Simulation summary

Task: estimate the DFT (r2SCAN) result for the (111) surface of SrPt4Ag (F-43m) (ending in Pt over Sr and, on the other side, ending in Ag over 3 Pt).
Answer: γ_avg 1.38 J/m² and isotropic part of the mean tensile surface stress 1.9 N/m